DFT results

[r2SCAN+rVV10] CaTiO3-based perovskite alloy with 6 Sr on the Ca sublattice and 6 Zr on the Ti sublattice per 8 formula units, SG P1, 1 SQS cell, unstressed (remark: not checked against measurements): mean bond length of Ca = 2.458 Å, shortest bond of Ca = 2.341 Å, effective coordination number of Ca = 6, largest displacement of Ca from its ideal site = 0.37 Å, mean bond length of Sr = 2.677 Å, shortest bond of Sr = 2.456 Å